We ran r²SCAN on gamma-AlTi ((001)-plane biaxial strain: +3%) (remark: doubtful) and found that its energy relative to the unstrained cell is 15.50 meV/atom. When hexagonal InN ((0001)-plane biaxial strain: +1.2%) is calculated with PBE, the energy relative to the unstrained cell is 3.118 meV/atom and the mean in-plane stress, positive in tension is 2.722 GPa. We ran PET-MAD-S 1.6+D3(BJ) (machine-learned potential) on rock-salt NaF (space group Fm3̄m) (ε_biax = +1% in the (001) plane, all other strains zero) and found that its energy relative to the unstrained cell is 1.079 meV/atom and its mean in-plane stress, positive in tension is 1.401 GPa. When bcc Mo (ε_[111] = +1%, uniaxial) is calculated with spline MEAM (force field), the energy relative to the unstrained cell is 1.227 meV/atom and the uniaxial stress, positive in tension is 2.467 GPa. We ran SevenNet-0 (machine-learned potential) on CsCl-type AlRu ((001)-plane biaxial strain: +1.6%) and found that its energy relative to the unstrained cell is 4.719 meV/atom and its mean in-plane stress, positive in tension is 3.394 GPa. When CaF₂ (space group Fm3̄m) (under uniaxial strain of +1.5% in the [001] direction, other dimensions fixed) is calculated with PBE+D3, the energy relative to the unstrained cell is 1.468 meV/atom and the uniaxial stress, positive in tension is 2.238 GPa. We ran PBEsol on zinc-blende ZnS (space group F-43m) (-2.4% uniaxial strain along [111], other dimensions held) and found that its energy relative to the unstrained cell is 5.704 meV/atom and its uniaxial stress, positive in tension is -3.579 GPa. We ran MACE-MPA-0 (machine-learned potential) on wurtzite BeO (ε_biax = -1.5% in the (0001) plane, all other strains zero) and found that its energy relative to the unstrained cell is 5.193 meV/atom and its mean in-plane stress, positive in tension is -8.165 GPa.